DFT results

Calculations on Sc2AuGa3 in P3m1 with LDA yield a density of states within about 0.2 eV of the Fermi level of 0.268 states/eV per atom.
With PBEsol, we obtain for tetragonal CeFeGe3 in I4mm, No. 107 (7.5 GPa) (remark: doubtful: the average over energy may be far from the value at the Fermi level itself, and can even change the other way) a density of states within about 0.2 eV of the Fermi level of 0.917 states/eV per atom.